Al solute at the (10-11)[1-210] symmetrical tilt grain boundary in hcp Ru, solute swapped for a Ru atom 2.3 Å from the plane of the boundary, one per 0.66 nm² of boundary area; DFT-r2SCAN (remark: this method missed its lab check); segregation energy from a substitutional site in bulk Ru (negative if bound): -0.14 eV